Computed values

## bare amorphous HfO2, surface Hf atom (bonded to 5 O, and to S of the adsorbate; 1.7 Å below the adsorbate-free surface's top heavy atom) beside reacted H2S (split into SH (on Hf) and H (on O)), coverage 0.84 per nm²
r²SCAN+rVV10 results
remark: one small patch, and a learned potential made the glass; other products may be lower
shortest bond length Hf-O: 2.03 Å
longest bond length Hf-O: 2.23 Å
bond length Hf-S (to the adsorbate): 2.48 Å